{"formula": "Nb5GaGe2", "sg": "I4/mcm", "xc": "r2SCAN meta-GGA", "occupation n_4s per Ge atom": 1.2, "occupied Ge 4s band centre relative to E_F [eV]": -9.36, "occupation n_4p per Ge atom": 2.9, "occupied Ge 4p band centre relative to E_F [eV]": -3.38}
{"formula": "Cs2Pt3NpS6", "sg": "Fmmm", "xc": "r²SCAN+rVV10", "magnetization M [μ_B/atom]": 0.00}
{"formula": "C14H15N3O5S2", "sg": "P1", "xc": "r²SCAN+rVV10 shifted to the HSE06 gap", "E_onset (direct absorption, α = 1/μm) [eV]": 3.20, "computed absorption onset energy minus bandgap [eV]": 0.28, "E_onset (direct absorption, α = 10/μm) [eV]": 4.27, "α_direct at λ = 589 nm [per μm]": 0.00, "theoretical maximum power conversion efficiency of a 0.5 μm thick solar cell from direct absorption [%]": 2.1}
{"formula": "Cu2Mo3Se4", "sg": "P-1", "xc": "r2SCAN meta-GGA", "ρλ along the worst axis [×10⁻¹⁶ Ω m²]": 138}